## RbSrPd4 in F-43m, (111) surface
DFT (r2SCAN) results
surface energy σ: 0.74 J/m2